First-principles data

Ca2Ta2O7 (#4) was studied in r²SCAN, where its E_form equals -3.33 eV/atom.
Sr2CaO3 (#164) was studied in r²SCAN, where its E_form equals -3.04 eV/atom.